Simulation summary

Within DFT (PBE), Pr₂Si₄N₇ (No. 216) is found to have a mean atomic volume of 12.7 Å³ per atom.

Within r2SCAN meta-GGA, Sc₂TlGa₅ (No. 65) is found to have a mean atomic volume of 18.3 Å³ per atom.

Hg₃SeS₂ (No. 5) was studied in r²SCAN+D4, where its ΔHf equals -0.25 eV/atom.

Within r2SCAN meta-GGA, Ba₃IBr₂F₃ (No. 129) is found to have a computed Eg^dir of 4.47 eV.